Calculated properties

crystal	symmetry	lab value	functional	remark	result
BiRuO₃	R3c	-	PET-OMat-S (machine-learned potential)	-	elastic stiffness constant C44 71.79 GPa; VRH Poisson's ratio 0.334; polycrystalline longitudinal elastic wave velocity vl 4.746 km/s; polycrystalline transverse sound velocity 2.372 km/s; Debye temperature derived from elastic moduli 342.7 K
Ni2SSe	P3m1	-	DFT (PBEsol)	-	elastic stiffness constant C44 -23.97 GPa
Ti6MgAlC2	P4/mmm	-	MACE-MPA-0 (machine-learned potential)	-	elastic stiffness constant C44 73.93 GPa
LiPd₂Mg	Fm3̄m	-	DFT (PBE)	-	elastic stiffness constant C44 49.62 GPa; VRH Poisson's ratio 0.320; polycrystalline longitudinal elastic wave velocity vl 4.383 km/s; polycrystalline transverse sound velocity 2.254 km/s; Debye temperature derived from elastic moduli 305.8 K
Na3As-type Li₃P	-	-	PET-OMat-S (machine-learned potential)	-	elastic stiffness constant C44 24.93 GPa
Mn₃Ru₃AsP₂	P6̄	-	PET-OMat-S (machine-learned potential)	-	elastic stiffness constant C44 78.91 GPa; VRH Poisson's ratio 0.307; polycrystalline longitudinal elastic wave velocity vl 5.775 km/s; polycrystalline transverse sound velocity 3.045 km/s; Debye temperature derived from elastic moduli 424.5 K
HgCdSeTe	R3m	-	Stillinger-Weber (force field)	-	elastic stiffness constant C44 17.77 GPa; VRH Poisson's ratio 0.317; polycrystalline longitudinal elastic wave velocity vl 3.226 km/s; polycrystalline transverse sound velocity 1.671 km/s; Debye temperature derived from elastic moduli 177.5 K
Mo3Ru3Ge2Si	P-6	-	PET-OMat-S (machine-learned potential)	-	elastic stiffness constant C44 78.06 GPa
SnC₇	P4̄3m	-	LAK	-	elastic stiffness constant C44 208.8 GPa; VRH Poisson's ratio 0.200; Vickers hardness (empirical model) 29.91 GPa; polycrystalline longitudinal elastic wave velocity vl 10.20 km/s; polycrystalline transverse sound velocity 6.245 km/s; Debye temperature derived from elastic moduli 1014 K
MnS	Fm3̄m	C44 52 GPa (NaCl structure), ordered moment 5 μB (α, for Mn, 4.2 K), Debye temperature 318 K (diffraction, neutral-atom scattering factors, X-ray Debye-Waller factors)	r2SCAN meta-GGA	not the ground state	elastic stiffness constant C44 43.73 GPa; largest single-site spin moment (m_max) 4.504 Bohr magnetons; VRH Poisson's ratio 0.261; polycrystalline longitudinal elastic wave velocity vl 5.700 km/s; polycrystalline transverse sound velocity 3.240 km/s; Debye temperature derived from elastic moduli 410.5 K
Y4AgHg2Ga	R-3m	-	MACE-MPA-0 (machine-learned potential)	-	elastic stiffness constant C44 21.00 GPa; VRH Poisson's ratio 0.326; polycrystalline longitudinal elastic wave velocity vl 3.487 km/s; polycrystalline transverse sound velocity 1.771 km/s; Debye temperature derived from elastic moduli 202.8 K
ordered AlSe₀.₅S₀.₅	P6̄m2	-	PET-MAD-S 1.6+D3(BJ) (machine-learned potential)	-	elastic stiffness constant C44 3.70 GPa